DFT results

[PBEsol] W_Ir at the Σ3 (111)[1-10] STGB in CsCl-type IrAl, 0.62 nm² per solute atom (remark: not checked against measurements): solute segregation energy to the energetically preferred site from a substitutional site in bulk IrAl (negative if bound) = 0.31 eV